Calculated properties

Compound  Space group  System  Theory  Remark  Surface formation energy [J m-2]
tetragonal Ca3Sn2Se2S3  No. 139  (110) surface  r2SCAN+rVV10  -  0.5
orthorhombic BiCu2SbS4  No. 31  (105) surface  r2SCAN+rVV10  -  0.5
tetragonal ZrNi4Sb2  No. 136  (310) surface, non-spin-polarized  DFT (LDA)  -  1.3
tetragonal ordered TiGa0.5Al0.5  No. 123  (100) surface  DFT-r2SCAN  -  1.7
cubic Zn15GeTe16  No. 217  (110) surface  r2SCAN+rVV10  perhaps lowered by a distortion  0.5
monoclinic CuCdZnTe3  No. 8  (110) surface  r2SCAN+rVV10  -  0.5
cubic NiPtAl2  No. 225  (331) surface, non-spin-polarized  DFT-r2SCAN  -  1.5
Cu7NiO4  R-3m  (0001) surface  DFT-r2SCAN  -  0.9
monoclinic LaGa6  No. 12  (201) surface  DFT-r2SCAN  -  0.6
tetragonal BaPbS4  No. 79  (112) surface  DFT-r2SCAN  -  0.4
trigonal Nb4PS9  No. 156  (0001) surface  r2SCAN+rVV10  -  0.1
triclinic NaPb14GdTe24  No. 1  (-111) surface  DFT-r2SCAN  -  0.2
triclinic BePtBr6  No. 1  (110) surface  DFT-r2SCAN  -  0.1
Ca5Ge3O11  C2/m  (101) surface  DFT-r2SCAN  -  0.9
CsYSc3Ru3Sn  I-4m2  (001) surface  DFT-r2SCAN  -  0.1
orthorhombic Pb3In2Te3I2  No. 63  (001) surface  DFT-r2SCAN  -  0.1